First-principles data

| Compound | System | Method | Remark | Valence band edge relative to the wurtzite VBM, with levels aligned at the anions [eV] | Conduction-band offset relative to the wurtzite phase, aligned at the anions [eV] |
|---|---|---|---|---|---|
| rock salt AlN with Be on 25% of the cation sites and Hf on 25% of the cation sites | stress-free, one quasi-random Al24Be12Hf12N48 cell | HSE06 on r²SCAN+rVV10 geometries | not checked against measurements | 0.21 | -0.39 |